Computed values

When a gain peak (mostly the O-H stretch of OH bonded to Si; the lower in wavenumber of 2 such) in the infrared difference spectrum (after less before, reacting groups only, field normal to the surface, 20 cm-1 line width) of the step O-HfCl3* + Me2NNH2 → O-HfCl2(NHNMe2)* + HCl (earlier: HfCl4 binds at O-H and loses Cl as HCl) on Q³ α-cristobalite SiO2(101) surface (4.9 SiOH nm⁻²) (1.6 nm² cell) is calculated with r2SCAN+rVV10 (remark: such values missed their lab check in r2SCAN+rVV10; the product may have lower forms), the ω_harm is 3805 1/cm.
We ran PBEsol on the band of the O-H stretch of hydrogen-bonded OH bonded to Ga (one mode per cell) at the reacting site before the step O-ZrCl3* + H2O → O-ZrCl2(OH)* + HCl (earlier: ZrCl4 binds at O-H and loses Cl as HCl) on InGaZnO4 (amorphous, surface OH: 6.9 nm⁻²) (1.2 nm² cell) (remark: such values missed their lab check in r2SCAN+rVV10; one small patch, and a learned potential made the glass; other bonds also changed, which the equation doesn't show) and found that its ω_harm is 3416 1/cm.
When a gain peak (mostly the C-H stretch of CH3 bonded to Si) in the infrared difference spectrum (after less before, reacting groups only, field normal to the surface, 20 cm-1 line width) of the step SiMe3Cl → SiMe3* + Cl* on (-111)-oriented monoclinic HfO2 with a bare surface (1.3 nm² cell) is calculated with r2SCAN+rVV10 (remark: such values missed their lab check in r2SCAN+rVV10; the product may have lower forms), the ω_harm is 3059 1/cm.